Simulation summary

copper(III) oxide [Fdd2]; HLE16 (remark: doubtful: the gap is so narrow that the bands may be crossed or inverted); theoretical band gap 0.06 eV
FePt₅ [P4/mmm], (101) surface plane, 8.0 Å thick layer; HSE06; theoretical band gap 0.00 eV